Calculated properties

ωB97M-V//ωB97X-D3(BJ) gives gaseous FeI3 (name: iron triiodide) (remark: not checked against measurements) an ionisation energy (vertical) of 9.17 eV. ωB97M-V//ωB97X-D3(BJ) gives gaseous AuCl2 (name: gold dichloride) (remark: not checked against measurements) an ionisation energy (vertical) of 10.84 eV, an EA_vert of 4.42 eV, an EA_adiab of 4.55 eV and an anion vertical detachment energy of 4.73 eV. CCSD(T)//ωB97X-D3(BJ) predicts that gaseous Cd(OH) (name: hydroxocadmium) (remark: not checked against measurements) has an ionisation energy (vertical) of 8.38 eV, an AIE of 8.34 eV, an EA_vert of 1.69 eV, an EA_adiab of 1.81 eV and an anion vertical detachment energy of 1.97 eV. ωB97M-V//ωB97X-D3(BJ) predicts that gaseous HfF2 (name: hafnium difluoride) (remark: not checked against measurements; the spin-orbit correction may lower a closed shell slightly too much) has an ionisation energy (vertical) of 8.05 eV, an AIE of 7.78 eV, an EA_vert of 0.65 eV and an EA_adiab of 0.79 eV.